{"compound": "α-Al2O3", "space_group": "R-3c", "system": "Mg on Al's site next to Zr on Al's site, charge +1, spin 1/2, about C1 symmetry, nucleus: Al with 6 O at 1.81 to 2.01 Å, 1.84 Å from the atom with the most spin", "method": "PBEsol on HSE06 geometries", "²⁷Al CQ [MHz]": -3.99, "atomic spin population (Voronoi partitioning) [electrons]": -0.004}
{"compound": "wurtzite AlN", "system": "complex of hafnium on the aluminum site and a missing aluminum atom, charge +1, spin 3/2, about Cs symmetry, nucleus: Al with 4 N at 1.85 to 1.89 Å, 3.82 Å from the atom with the most spin, mean of 2 alike", "method": "DD-PBE0 on HSE06 geometries", "remark": "the ground state is unsure", "²⁷Al CQ [MHz]": -5.93, "atomic spin population (Voronoi partitioning) [electrons]": 0.000}